{"compound": "ordered RbCuSe0.5S0.5", "space_group": "Amm2", "method": "r²SCAN+rVV10", "3p orbital population per S atom (occupied states)": 5.1, "band center ε_3p − E_VBM of occupied S states [eV]": -2.78}
{"compound": "LiTl3Np2Te6", "space_group": "C2/m", "method": "r²SCAN+rVV10", "5s orbital population per Te atom (occupied states)": 1.7, "band center ε_5s − E_VBM of occupied Te states [eV]": -10.24, "5p orbital population per Te atom (occupied states)": 4.4, "band center ε_5p − E_VBM of occupied Te states [eV]": -1.72}
{"compound": "LaPtGe3", "space_group": "I4mm", "method": "r2SCAN", "4s orbital population per Ge atom (occupied states)": 1.4, "occupied Ge 4s band centre relative to E_F [eV]": -8.80, "4p orbital population per Ge atom (occupied states)": 2.7, "occupied Ge 4p band centre relative to E_F [eV]": -3.81}
{"compound": "Ca3Fe2Ge3O12 garnet", "method": "r²SCAN+U", "3d orbital population per Fe atom (occupied states)": 5.6, "band center ε_3d − E_VBM of occupied Fe states [eV]": -5.47, "4s orbital population per Ge atom (occupied states)": 0.5, "band center ε_4s − E_VBM of occupied Ge states [eV]": -7.05, "4p orbital population per Ge atom (occupied states)": 1.0, "band center ε_4p − E_VBM of occupied Ge states [eV]": -3.96}
{"compound": "La4IrPtAu2", "space_group": "P2/m", "method": "r2SCAN", "5d orbital population per Pt atom (occupied states)": 8.9, "occupied Pt 5d band centre relative to E_F [eV]": -3.67, "5d orbital population per Au atom (occupied states)": 9.6, "occupied Au 5d band centre relative to E_F [eV]": -5.06}
{"compound": "InCrTaO6", "space_group": "P42nm", "method": "r²SCAN+U", "5d orbital population per Ta atom (occupied states)": 2.3, "band center ε_5d − E_VBM of occupied Ta states [eV]": -4.28, "2p orbital population per O atom (occupied states)": 4.9, "band center ε_2p − E_VBM of occupied O states [eV]": -2.99}
{"compound": "KPtTeO6", "space_group": "P312", "method": "r2SCAN", "5p orbital population per Te atom (occupied states)": 1.3, "occupied Te 5p band centre relative to E_F [eV]": -5.74, "2p orbital population per O atom (occupied states)": 4.9, "occupied O 2p band centre relative to E_F [eV]": -3.15}
{"compound": "Fe4PdPt5", "space_group": "P4/mmm", "method": "r2SCAN", "3d orbital population per Fe atom (occupied states)": 6.5, "occupied Fe 3d band centre relative to E_F [eV]": -3.37, "4d orbital population per Pd atom (occupied states)": 9.3, "occupied Pd 4d band centre relative to E_F [eV]": -2.55, "5d orbital population per Pt atom (occupied states)": 9.0, "occupied Pt 5d band centre relative to E_F [eV]": -3.65}